Computed values

Task: estimate the r²SCAN result for C_i diffusion in ruthenium oxide (RuO2) (space group P4_2/mnm) (at the highest saddle for diffusion in three dimensions, C next to 2 O) (remark: run without spin, though r2SCAN would give the crystal moments).
Answer: ħω of C (softer of two modes perpendicular to the path, fixed host) 118 meV and upper local-mode energy ħω_⊥ of carbon transverse to the path (frozen host) 146 meV

Q: What does r2SCAN+rVV10 give for the F-decorated V_S near the interface between amorphous SiO2 and monolayer MoS2 (1.5 Å into the monolayer MoS2 from interface 1) (remark: one site in one model; a broken-symmetry spin state; not checked against measurements)?
A: The E_bind of F (isolated-atom reference, positive = stable against loss of the atom), same charge -1 with and without the atom is 4.12 eV and the energy released on binding a free F atom, Fermi level at the conduction band minimum of monolayer MoS2 is 4.12 eV.